β-Si3N4(0001) with Cl and NH coverages of 6.0 and 6.0 nm⁻², etch step (*N)2(*NH)SiCl + HCl(g) → (*N)(*NH)SiCl2 + *NH (HCl breaking the Si-N back bond (to *N)), supercell cross-section 1.50 nm² | r2SCAN+rVV10 (remark: the product is barely a minimum; charges from the smooth valence density) | total Bader charge of the atoms that came from the gas (with the products adsorbed): -0.28 e